Computed values

crystal	space group	system	experiment	functional	remark	mean electron mass [electron masses]
B6Sb	R-3m, rhombohedral	-	-	DFT (PBE)	-	0.22
BaAl2ZrO6	P4/mmm, tetragonal	-	-	PW91	-	0.62
GeSc2Se2Te2	I-4m2, tetragonal	(001)-plane biaxial strain: -2.4%	-	DFT (PBE)	doubtful: the gap is so narrow that the bands may be inverted	0.44
cotunnite (PbCl2)	Pnma, orthorhombic	+4.5% (001) biaxial strain, out-of-plane dimension fixed	-	DFT (PBEsol)	doubtful	0.91
Sr2ZrTiO6	P4mm, tetragonal	at 4 gigapascals	-	PW91+U	-	0.64
Na3Ag3O2I2	P-4m2	-	-	DFT (PBEsol)	-	0.23
InAl2F9	P4/mmm, tetragonal	at 6 gigapascals	-	DFT-LDA	-	0.68
Al5P4As	Imm2, orthorhombic	uniaxially strained by -2% along [100]	-	PBE+D3(BJ)	-	0.33
GaBN2	P-6m2	-	-	r²SCAN+rVV10	-	0.85
Mg2Hg3Te5	Imm2, orthorhombic	sheared by +2.25% between the [100] and [010] axes	-	DFT-LDA	doubtful: the gap is so narrow that the bands may be inverted	0.03
cubic BaTiO3	-	+2% uniaxial deformation along [111], cell otherwise fixed	BaTiO3 (P4mm): electron mass 6.5 m_e (n-type)	DFT (PBEsol)	-	0.58
Mg2HfGeO6	R3	+0.75% biaxial strain in the (0001) plane	-	DFT (PBE)	-	0.44
PbSrTi2O6	P4/mmm, tetragonal	-	-	SCAN	doubtful	0.67
WMo3O12	Pm, monoclinic	(001)-plane biaxial strain: +1%	-	DFT-LDA	-	1.05
MoSSe	Cm	-3.6% biaxial strain in the (100) plane	-	PBE+D3(BJ)	doubtful	0.43
SnSiC2	R3m, rhombohedral	-	-	DFT-LDA	-	0.32
P2Se3	P21/c	-	-	PBE+D3(BJ)	-	0.31
trigonal Ge2Sb2Te5	-	-	-	optB88-vdW	doubtful: the k-points may have missed a band edge, or a crossing of bands	0.13
ZrO2	P4_2/nmc, tetragonal	(110)-plane biaxial strain: -3.6%	-	DFT (PBE)	-	0.73
B2NP	P-6m2, hexagonal	at 1 gigapascals	-	r²SCAN+D3(BJ)	-	0.12
Cu2GaAlO4	P-3m1, trigonal	uniaxially strained by +0.5% along [11-20]	-	revTPSS	-	0.54
MgZnO2	P-3m1	-2.4% uniaxial strain along [11-20]	-	DFT-LDA	-	0.30
Ge4SSe3	Pm, monoclinic	-	-	DFT-LDA	-	0.18
InGaAl2N4	P3m1, trigonal	-	-	DFT (PBEsol)	-	0.18
Hf2ZrS2Se4	-	sheet, +2.25% uniaxial strain in its plane, at right angles to a shortest lattice vector	-	DFT (r2SCAN)	doubtful	0.44
NaLiTaNbO6	R3, rhombohedral	-	-	optB86b-vdW	-	1.09
Cd3MgZn2O6	P31m, trigonal	-	-	r²SCAN+D3(BJ)-ATM	-	0.17
ZrGeO4	Cmmm	-	-	TASK	-	0.42
Sc3YB2N6	Cm, monoclinic	(100)-plane biaxial strain: -1%	-	DFT-LDA	-	1.17
HfGeO4	Cmmm	-	-	DFT (PBE)	-	0.33
SnAsBr	P3m1, trigonal	-	-	DFT-LDA	doubtful: the gap is so narrow that the bands may be inverted	0.35
fluorite-type SrCl2	-	-	-	DFT (PBE)	-	0.39